Mo$_{3}$Si (space group No. 223), interstitial Br diffusion, Br surrounded by 3 Mo and 2 Si at the rate-determining saddle point for three-dimensional diffusion by r²SCAN => lower Br vibrational frequency ħω normal to the jump path in a rigid host lattice 37 meV, higher vibrational energy ħω of Br perpendicular to the migration path (host atoms fixed) 37 meV